formula	case	theory	remark	¹⁷O quadrupolar coupling constant C_Q [MHz]
amorphous InGaZnO4	O atom (bonded to 1 In and 2 Ga; 3.01 Å from the defect) at an O vacancy holding two H (charge +2; as one H on metal and a hydroxyl; the missing O was bonded to 3 In and 1 Zn; nearest metals In at 1.8 Å, Zn at 2.0 Å, In at 2.4 Å, In at 2.6 Å and Ga at 3.5 Å)	LAK on r2SCAN geometries	such values missed their lab check; a learned potential made the glass; includes a lasting rearrangement of the glass	5.05